First-principles data

monoclinic FePdSe4 in No. 12, ↑↑ spin arrangement; r2SCAN+rVV10 (remark: doubtful); volume per atom 19.7 Å^3/atom